transition-state theory on optB88-vdW//r2SCAN+rVV10 gives the reaction Mo(CO)6 → Mo(CO)5* + CO* at a full inhibitor layer of hexanethiol (bound by HexSH → C6H13S* + ½ H2; 6.1 per nm²), less one molecule per cell, on W (110), bare (1.48 nm² periodic slab, gas held at 10 Pa) (remark: not checked against measurements; a lower path may exist; from a constrained structure, not a true saddle; the reference layer relaxed to a lower form; the top may be a constrained point on the way into the layer; with estimated vibrations) a Arrhenius activation energy of the reaction from the adsorbed state (250 °C) of 3.35 eV, a log10 of the rate constant of the reaction from the adsorbed state in s⁻¹ (250 °C) of -21.9, a log10 of the reverse rate constant in s⁻¹ (250 °C) of -18.9 and a log10 of the reaction probability per collision (250 °C) of -33.2.

transition-state theory on r2SCAN+rVV10 gives the reaction O-H* + Ru(dmbd)(CO)3 → O-Ru(CO)3(dmbd·H)* (Ru(dmbd)(CO)3 = tricarbonyl(2,3-dimethylbutadiene)ruthenium) on SiOCH, modeled as methylated amorphous SiO2 with 2.8 Si-CH3 and 1.4 OH per nm² (1.45 nm² periodic slab, gas held at 10 Pa) (remark: this method missed its lab check on sticking probabilities; a lower path may exist; one patch of a glass that a learned potential made; the slab may have a lower form) a Arrhenius activation energy of the reaction from the adsorbed state (250 °C) of 1.14 eV, a log10 of the prefactor of the reaction from the adsorbed state in s⁻¹ (250 °C) of 12.1, a log10 of the rate constant of the reaction from the adsorbed state in s⁻¹ (250 °C) of 1.1, a log10 of the reverse rate constant in s⁻¹ (250 °C) of 1.6 and a log10 of the forward rate per site in s⁻¹, ignoring the reverse reaction (250 °C) of -7.8.